DFT results

According to PBE, HfInCuS$_{3}$ (Cmcm, No. 63) has a net spin moment of 0.0 μ_B/atom. At the r2SCAN+rVV10 level, InTlBr$_{2}$ (Fm-3m, No. 225) shows a net spin moment of 0.0 μ_B/atom. According to r2SCAN, SnPdNa (Pnma, No. 62) has a net spin moment of 0.0 μ_B/atom. According to r2SCAN+rVV10, Th$_{2}$BaSe$_{6}$ (Immm, No. 71) has a net spin moment of 0.0 μ_B/atom. According to LDA, ZnBa$_{2}$H$_{6}$ (Fm-3m, No. 225) has a net spin moment of 0.0 μ_B/atom. At the r2SCAN level, NiGeSi$_{2}$P$_{4}$ (I-42m, No. 121) shows a net spin moment of 0.0 μ_B/atom. At the r2SCAN level, Ca$_{3}$SbN (R-3m, No. 166) shows a net spin moment of 0.0 μ_B/atom. At the r2SCAN level, CdLa$_{2}$O$_{2}$Se$_{2}$ (P4$_{2}$/nmc, No. 137) shows a net spin moment of 0.0 μ_B/atom.